Calculated properties

| crystal | space group | system | method | remark | result |
|---|---|---|---|---|---|
| TlK₂CsCl₄ | P2/m, #10 | +1.5% biaxial strain in the (010) plane, other dimensions held | WC | - | computed lowest direct bandgap 4.118 eV |
| BiHfLaO₆ | P312, #149 | - | SCAN | - | computed energy band gap 2.38 eV |
| Pd₃Ir₂Fe₂ | R3m, #160 | on the lattice of Fe2Co2Pd3 | HSE06 | - | net magnetization 1.24 μB/atom |
| C₁₀H₈N₆ | P2₁/c, #14 | +3.38% shear strain between [100] and [010] | HSE06+D3 | - | computed lowest direct bandgap 4.304 eV; strain energy E_s 0.234 meV atom⁻¹; stress in shear 0.233 GPa |
| Ga5N4P | R3m | - | PBEsol | - | cell volume per atom 12.9 A^3/atom |
| Pd₂BaSi | P6₃/mmc, #194 | - | PBEsol | - | computed energy band gap 0.00 eV |
| TaNbGe | I4/mmm, #139 | - | PET-OMat-S (machine-learned potential) | - | incompressibility 167 GPa |
| Ag8Cu | C2/m | - | r2SCAN | doubtful: it includes the strain energy of another functional's geometry | formation enthalpy 0.04 eV atom⁻¹ |
| CdNaF₃ | R3c, #161 | - | TASK | - | median energy of optical transitions 16.54 eV |
| Cr₂NbSe₅S | Cm, #8 | +1% uniaxial strain along [010] | PBEsol+DMFT | - | maximum dynamically screened moment of a d shell in the paramagnetic state 2.799 μ_B; max. d-shell μ_inst 3.129 μ_B |
| beta-NaFeO2-type ZnGeN₂ | - | +1.5% uniaxial strain along [100] | r2SCAN | - | hole eff. mass (directional harmonic avg.) 0.653 mₑ; strain energy E_s 2.077 meV atom⁻¹; tension-positive uniaxial stress 4.133 GPa |
| HfSc₂O | P6₃/mmc, #194 | - | HSE06 | doubtful: it includes the strain energy of another functional's geometry | formation enthalpy -1.53 eV atom⁻¹ |
| SnHgS | Cmcm, #63 | at 2 GPa | rev-vdW-DF2 | - | density of states N(E) averaged over approximately E_F ± 0.2 eV 0.122 states/eV per atom |
| Sn₇Si₂C₃ | P3m1, #156 | at 2 GPa | OFR2 | - | density of states N(E) averaged over approximately E_F ± 0.4 eV 0.377 states/eV per atom |
| Ni₄VSi₅ | P3m1, #156 | - | HSE06 | - | computed energy band gap 0.00 eV |
| Cl | Cmce, #64 | - | GW (G0W0 from HSE06) | - | computed lowest direct bandgap 7.093 eV |